Crystal & Space group & Functional & Remark & Result \\
\hline
monoclinic ordered CaGa2Se1.5S2.5 & Pm, monoclinic & DD-PBE0 & - & computed E_gap 3.5 eV \\
monoclinic ordered In0.25Ga0.25Al0.5P0.75As0.25 & Cm, monoclinic & DFT (r2SCAN) & without LO-TO splitting & highest optical phonon frequency at Γ 419 1/cm \\